compound; symmetry; theory; result
ordered Hf0.4Zr0.6N; I4/mmm; MACE-MPA-0 (machine-learned potential); "Hill-averaged shear modulus GH 126.4 GPa; VRH Young's modulus 326.6 GPa; single-crystal elastic constant C11 420.6 GPa; single-crystal elastic constant C12 217.5 GPa; single-crystal elastic constant C13 146.5 GPa; single-crystal elastic constant C33 491.9 GPa"
CoCu2; P-3m1; EAM (force field); "Hill-averaged shear modulus GH 55.89 GPa; VRH Young's modulus 147.1 GPa; single-crystal elastic constant C11 235.8 GPa; single-crystal elastic constant C12 97.40 GPa; single-crystal elastic constant C13 72.30 GPa; single-crystal elastic constant C33 245.0 GPa"
MoAlN2; P3m1; PET-OMAD-S (machine-learned potential); "Hill-averaged shear modulus GH 43.00 GPa; VRH Young's modulus 121.6 GPa; single-crystal elastic constant C11 321.0 GPa; single-crystal elastic constant C12 208.7 GPa; single-crystal elastic constant C13 142.6 GPa; single-crystal elastic constant C33 492.2 GPa"
NbPtNi2Si4; Pm; PET-OMat-S (machine-learned potential); "Hill-averaged shear modulus GH 48.65 GPa; VRH Young's modulus 132.4 GPa; Poisson's ratio (Voigt–Reuss–Hill average) 0.360; aggregate compressional wave velocity VP 5.466 km s⁻¹; polycrystalline transverse sound velocity 2.553 km s⁻¹; elastic-constant Debye temperature TD 351.8 K"